DFT results

r²SCAN+rVV10//rev-vdW-DF2 predicts that the reaction Ru(C6H6)(chd)* → Ru(cyclo[CH2CHCHCHCHCH])(C6H6)* + H* on Ru(0001) precovered with 5.0 O per nm² (1.59 nm² cell, chd: 1,3-cyclohexadiene) (remark: the same calculation in rev-vdW-DF2 missed its lab check on clean surfaces' barriers; any barrier to entering the layer is left out) has an Ea,app (from the gas-phase reactant) of -0.52 eV. rev-vdW-DF2 predicts that the splitting of surface-bound HCl into chlorine and hydrogen adatoms on the (111) face of iridium already carrying 5.8 CO per square nanometer (1.03 nm² of surface per periodic cell) (remark: this method missed its lab check on clean surfaces' barriers; any barrier to entering the layer is left out) has an Ea,app (from the gas-phase reactant) of -0.21 eV. optB88-vdW//rev-vdW-DF2 gives HCl(ads) → Cl(ads) + H(ads) on Mo(110) at 8.0 nm⁻² N precoverage (1.12 nm² of surface per periodic cell) (remark: the same calculation in rev-vdW-DF2 missed its lab check on clean surfaces' barriers; any barrier to entering the layer is left out) an Ea,app (from the gas-phase reactant) of 0.31 eV. rev-vdW-DF2 gives the reaction Rh(C2H4)2(Cp)* → Rh(cyclo[CCHCHCHCH])(C2H4)2* + H* on Rh(111) precovered with 1.3 (Cp) per nm² (1.57 nm² cell) (remark: this method missed its lab check on clean surfaces' barriers; any barrier to entering the layer is left out) an Ea,app (from the gas-phase reactant) of -0.60 eV. RPBE//rev-vdW-DF2 predicts that SiI3N(CH3)2(a) → N(CH3)2(a) + SiI3(a) at the Si-terminated MoSi2(112) surface, tetragonal polymorph (remark: only an estimate, as no saddle converged; further bonds break past the saddle) has an Ea,app (from the gas-phase reactant) of 1.00 eV. RPBE//rev-vdW-DF2 gives the reaction Si3H8* → SiH3SiHSiH3* + H* on Co/Si-terminated CoSi2(110) (remark: a lower path, on which other bonds change too, may exist; it probably has a faster way to split; only an estimate, as no saddle converged; a reactant or product has no intact minimum) an Ea,app (from the gas-phase reactant) of 0.14 eV.